First-principles data

alpha-BiTaO4, interstitial O (O_i)
functional: DFT-HSE06
transition level above valence band (+2/+1): 0.65 eV
transition level below conduction band (+2/+1): 3.81 eV
transition level above valence band (+1/0): 1.19 eV
transition level below conduction band (+1/0): 3.26 eV
transition level above valence band (0/-2): 2.28 eV
transition level below conduction band (0/-2): 2.17 eV

hexagonal BaTiO3 [P63/mmc], (10-12) surface, ending in 2 O over Ba3O3 (out of Ba4O4), Ti and O and, on the other side, ending in 2 O over BaO (out of Ba4O4), Ti and O
functional: DFT-r2SCAN
mean surface energy: 1.18 J/m²
filled surface states above valence top: 0.44 eV
mean tensile surface stress averaged over directions: 0.1 N/m

Sr(NO3)2(110) surface [Pa-3], top layer half a layer of O, then NO2, from the bulk band edges
functional: DFT-HSE06
electron affinity: 3.3 eV

SnS1.889Te0.111 [P-3m1], random alloy
functional: r2SCAN+rVV10
energy of formation: -0.5 eV/atom

CuSbS3 [R-3], Sb antisite on the S site (Sb_S), in the growth environment that most promotes this defect
functional: r2SCAN+rVV10 with HSE06 band edges
remark: further charges may be stable
formation energy with Fermi level at valence band top (charge +3): 0.98 eV
formation energy with Fermi level at valence band top (charge +2): 1.24 eV
formation energy with Fermi level at valence band top (charge +1): 1.65 eV
formation energy with Fermi level at valence band top (charge 0): 2.42 eV

YScCu(001) surface [Pnma], top layer Y, then Cu
functional: DFT-r2SCAN
surface energy: 1.4 J/m2

α-BeO, interstitial H atom (H_i)
functional: PBE0
transition level above valence band (+1/-1): 5.89 eV

U2O2Te(101) surface [I4/mmm], top layer U, then O
functional: DFT-r2SCAN
tensile surface stress averaged over directions: -0.1 N/m